- bare Ru(0001), ordered monolayer of the amine C4H11N (R-NH2 → RNH2*, R = butyl), 5.29 molecules per nm², 1 per cell: rev-vdW-DF2 (remark: this kind of calculation missed its lab check; such tilts were far too large) chain tilt angle from the surface normal 6 deg
- a-Si3N4 slab terminated by NH2 (4.3 nm⁻²) and NH (4.3 nm⁻²), reaction [C6H5S]* + HfCp(NMe2)3 → NMe2* + [C6H5S]Hf(C5H5)(NMe2)2 (HfCp(NMe2)3 = (cyclopentadienyl)tris(dimethylamido)hafnium) at a full inhibitor layer of benzenethiol (bound by PhSH + NH2* → C6H5S* + NH3; 3.4 per nm²), cell footprint 1.16 nm², gas pressure set to 10 Pa: transition-state theory on ωB97M-V//r2SCAN+rVV10 (remark: not checked against measurements; from a constrained structure, not a true saddle; its edge-sharing tetrahedra may be unusually reactive; one patch of a glass that a learned potential made; the slab has a lower form; with estimated vibrations) Arrhenius activation energy referenced to the adsorbed state at 250 °C 5.64 eV, common logarithm of the forward reaction rate coefficient (per second, from the adsorbed state) at 250 °C -43.4, log10 of the reactive sticking probability at 250 °C -55.0
- gaseous AgI, name: silver monoiodide: r2SCAN-D4//ωB97X-D3(BJ) (remark: not checked against measurements; probably a little low, as the bonds to iodine come out too short) vertical first electron affinity 1.56 eV, anion VDE 1.74 eV
- a-InGaZnO (In:Ga:Zn = 1:1:2), O atom (bonded to 3 In and 1 Zn; 2.95 Å from the defect) at an O vacancy holding one H (charge +1; as H on metal; the missing O was bonded to 1 Ga and 2 Zn; nearest metals Zn at 1.7 Å, Zn at 1.8 Å, Ga at 2.6 Å, Zn at 3.1 Å and Ga at 3.2 Å): DFT-r2SCAN (remark: such values missed their lab check; a learned potential made the glass) nuclear quadrupole coupling constant C_Q of ¹⁷O 3.43 MHz, EFG asymmetry parameter η 0.63
- pristine Si(001)(2×1), reaction GeH3SiH3(g) → GeH2SiH3* + H* (dissociative adsorption) at the two atoms of one dimer (bare Si and bare Si), 2.36 nm² supercell: transition-state theory on rev-vdW-DF2//r2SCAN+rVV10 (remark: r2SCAN+rVV10 missed its lab check on barriers) log_10 r for barrier crossing from the gas phase (r in s⁻¹ per unoccupied site, p = 1 Torr, T = 400 °C) 3.9, log_10 r for barrier crossing from the gas phase (r in s⁻¹ per unoccupied site, p = 1 Torr, T = 600 °C) 3.4, log_10 r for barrier crossing from the gas phase (r in s⁻¹ per unoccupied site, p = 1 Torr, T = 800 °C) 3.1, log_10 r for barrier crossing from the gas phase (r in s⁻¹ per unoccupied site, p = 1 Torr, T = 1000 °C) 2.9, log10 k for the surface reaction of the adsorbed reactant (k in s⁻¹, 400 °C) 10.2, log10 k for the surface reaction of the adsorbed reactant (k in s⁻¹, 600 °C) 10.7
- monoclinic hafnium oxide, carbon atom occupying an oxygen lattice site adjacent to an oxygen vacancy, charge -1, spin 1/2, on the O site with 4 Hf at a mean 2.20 Å and the O site with 3 Hf at a mean 2.08 Å, about C1 symmetry, nucleus: Hf with 5 O at 2.09 to 2.20 Å and 1 C at 2.11 Å, 4.1 Å from the atom with the most spin: DFT-HSE06 (remark: hardly checked against measurements for such a metal; the orbital term is left out, and may be large; the isotropic part lacks core polarization) ¹⁷⁷Hf HFC principal value Aii (lowest in magnitude) 12.6 MHz, principal component of A(¹⁷⁷Hf) with the second-largest magnitude 17.4 MHz, ¹⁷⁷Hf HFC principal value Aii (greatest in magnitude) 27.9 MHz
- wet-etch step in which HF and H3O⁺ in water jointly break the Ge-O bond of the GeO2 cluster model Ge(OH)2F-OGe(OH)3, associative mechanism, 3 additional explicit waters, preformed etchant complex at 1 mol/L: PBE0-D3(BJ)/SMD//B3LYP-D4 (remark: this method missed its lab check) overall free-energy barrier ΔG‡ (25 °C, largest climb from the reactants or any earlier minimum) 26.6 kJ/mol, log10 k (Eyring, per bond, k in s⁻¹, 25 °C, 1 M preassociated etchant) 8.1
- the gas-phase ligand exchange MoOCl4 + Al(CH3)3 → MoO(CH3)Cl3 + Al(CH3)2Cl: ωB97X-D3(BJ) first reactant's reacting Mo–Cl bond length 2.27 Å, Mo–Cl Mayer bond order in the first reactant (reacting bond) 1.09, net charge on the Mo atom in reactant 1 by Hirshfeld partitioning 0.82 e, R_Al–C (reacting bond in reactant 2) 1.96 Å, BO_Mayer(Al–C) of the reacting bond in reactant 2 1.05, net atomic charge of Al in the second reactant from Hirshfeld analysis 0.59 e
- atomic H adsorbed on bare Ir(111), coverage 0.98 per nm²: RPBE (remark: the same calculation in r2SCAN+rVV10 missed its lab check) binding energy to the surface (negative if bound) -2.61 eV, ΔE_ads relative to ½ H2(g) -0.32 eV
- abstraction TiCl3(g) + H(g) → TiCl2(g) + HCl(g): ωB97X-D3(BJ) H-Cl distance (new bond, second product) 1.28 Å, second-product Mayer bond order for the newly created H–Cl bond 0.99
- dried amorphous SiO2 substrate with exposed, strained silicon sites and 1.4 × 10¹⁴ free OH groups per cm², C atom (bonded to 3 H and C) of intact adsorbed SiMe3(OEt), adsorbed at a surface density of 0.69 × 10¹⁴ per cm²: HSE06 ΔSCF on r2SCAN+rVV10 geometries (remark: not checked against measurements; one small patch, and a learned potential made the glass; the surface is metastable, as it has a lower form) core-level C 1s binding-energy shift (relative to C bonded to 3 H and C in gaseous SiMe3(OEt)) 0.55 eV
- bare Cu2O(111), ordered monolayer of the alcohol C12H26O (R-OH → RO* + H*, R = dodecyl, H* on a surface anion), 4.84 molecules per nm², 3 per cell: BEEF-vdW on rev-vdW-DF2 geometries (remark: not checked against measurements; a non-stoichiometric surface may be more stable; not every molecule is bonded to the surface; protons moved, so the layer isn't quite the equation's product; includes a rearrangement of the surface) per-molecule reaction energy ΔEr (from the uncoated surface and gaseous reactant, ΔEr < 0 favorable) -1.52 eV
- the gas-phase dissociative ionization e⁻ + AlCl(NH3) → AlCl + NH3⁺ + 2 e⁻: ωB97M-V//ωB97X-D3(BJ) (remark: not checked against measurements) thermochemical threshold at 0 K 10.54 eV
- wurtzite AlN with Ti on 8.33% of the cation sites and C on 8.33% of the anion sites, stress-free, one quasi-random Al44Ti4C4N44 cell: DFT (LDA) piezoelectrically stiffened longitudinal sound velocity along the c axis 10.19 km s⁻¹
- hydroxylated α-Al2O3(0001), with 15.3 bridging OH per nm², surface O atom (bonded to 2 Al, and to Hf of the adsorbate; level with the adsorbate-free surface's top heavy atom; one of 3 alike) beside the adsorbed product of the step O-H* + (O)2Hf(NEtMe)2* → (O)3Hf(NEtMe)* + HNEtMe (earlier: Hf(NEtMe)4 binds at O-H and loses NEtMe as HNEtMe, then the grafted group loses NEtMe as HNEtMe to another O-H), coverage 0.73 per nm²: r2SCAN ΔSCF on r2SCAN+rVV10 geometries (remark: its lab check passed, but had no case like this; the product may have lower forms) O 1s binding energy (referenced to the vacuum level of the adsorbate-free surface, calibrated to one measured line) 534.21 eV, ΔEB(O 1s) relative to the substrate line -0.03 eV, O 1s BE shift from the substrate line (initial-state part only) 0.04 eV, core-hole screening contribution to the O 1s BE shift relative to the substrate signal -0.07 eV
- unpassivated surface of amorphous InGaZnO4, etch step CF3I(g) → CF3 (on 1 O) + I (on 2 Zn) (CF3I breaking its C-I bond), 1.16 nm² surface cell: r2SCAN+rVV10 (remark: one patch of a glass that a learned potential made) iodine–carbon separation in the transition state for the bond that breaks 2.91 Å
- Al7GaN8 (#8), nickel at an interstitial site, alloy with an ordered atomic arrangement: DFT-HSE06 (remark: a lower state may be missing; this method missed its lab check on levels) ZPL energy for hole capture by the 0 charge state 2.89 eV, dFC (hole capture, initial charge state 0) 0.89 eV, average phonon energy for hole capture in charge state 0 69 meV, HR factor S, lower limit (h⁺ capture, charge state 0) 13.0, classical barrier height Eb for nonradiative h⁺ capture at q = 0 1.13 eV, free-to-bound emission peak (radiative hole capture, initial q = 0) 2.00 eV
- pristine Cu(111), C atom (in C2H5; bonded to 2 H and C, and to 3 Cu of the surface) of reacted ZnEt2 (split into C2H5Zn (on Cu) and C2H5 (on Cu)), adsorbed at a surface density of 0.67 × 10¹⁴ per cm²: PBEsol ΔSCF on r2SCAN+rVV10 geometries (remark: not checked against measurements; other products may be lower) core-level C 1s binding-energy shift (relative to C bonded to 2 H, C and Zn in gaseous ZnEt2, after adding the adsorbate-free surface's work function) -0.85 eV
- the aqueous cleavage of the Si-N bond of Si(NH2)F2-N(SiH3)2 (a cluster model of silicon nitride) by F⁻, 3 further explicit waters, etchant at 1 mol/L, associative path: LC-ωPBE-D3(BJ)/SMD//B3LYP-D4 (remark: this method missed its lab check; in ωB97M-V/SMD it lies below a neighboring minimum, so is no barrier from that side) G(TS3, H transfer) − G(isolated reactants) at 25 °C 18.1 kJ/mol
- tetragonal (P42/nmc) Hf0.5Zr0.5O2 doped with Si on 6.25% of the cation sites, plus uncompensated vacancies on 1.56% of the O sites, unstressed, disorder represented by a single Hf15Zr15Si2O63 quasirandom cell: r2SCAN+rVV10 (remark: this method missed its lab check; the tetragonal cell is distorted, and is tetragonal only on average; the cell is held, and may deform if free) mean static relative permittivity at constant strain 61.0, lowest principal low-frequency permittivity at constant strain, electronic plus ionic 19.1, intermediate principal static dielectric constant at constant strain 46.0, largest eigenvalue of the static dielectric tensor at fixed strain 117.8
- wurtzite ZnO doped with 25% Be on the cation sites, (0001) film, +1% biaxial strain, one Zn36Be12O48 SQS: r2SCAN+rVV10 effective coordination number around Zn 4.0, mean bond length of zinc atoms 1.965 Å, effective coordination number around Be 3.9, mean bond length of beryllium atoms 1.693 Å, effective coordination number around O 3.4, mean bond length of oxygen atoms 1.851 Å
- an O vacancy in a stack of amorphous Al2O3 between Pt(111) electrodes, 7.5 Å from the electrode's outer plane at interface 1, in the amorphous Al2O3, at a site bonded to 3 Al, 9.9×10¹³ per cm²: LAK (remark: one site in one model; includes another atom's leaving its site; the charge is unsure; run without spin) defect charge state with EF aligned to the electrode Fermi level 2 e
- gaseous InMe2(CH2SiMe3), name: dimethyl(trimethylsilylmethyl)indium: r2SCAN-D4//ωB97X-D3(BJ) (remark: not checked against measurements) ionization energy without geometry relaxation 8.11 eV, IP_ad 7.39 eV, EA_ad 0.53 eV, anion VDE 1.19 eV
- Al(CH3)ClF adsorbed on Al-terminated RuAl(100): r2SCAN+rVV10//rev-vdW-DF2 (remark: the same calculation in rev-vdW-DF2 missed its lab check on binding energies) harmonic Gibbs free energy of adsorption at 10 Pa and 200 °C -1.13 eV, harmonic Gibbs free energy of adsorption at 10 Pa and 300 °C -0.84 eV, harmonic Gibbs free energy of adsorption at 10 Pa and 400 °C -0.56 eV